Simulation summary

| compound | functional | remark | diffusion barrier of the Ti_RuV_Ru pair along [1-210] [eV] | diffusion barrier of the Ti_RuV_Ru pair along [10-1-1] [eV] | Em^[1-210] (Ti interstitial/interstitialcy) [eV] |
|---|---|---|---|---|---|
| boundary diffusion of Ti in hcp Ru along the (10-12)[1-210] symmetric tilt boundary | RPBE | the same calculation in r2SCAN missed its lab check | 2.10 | 2.53 | 0.70 |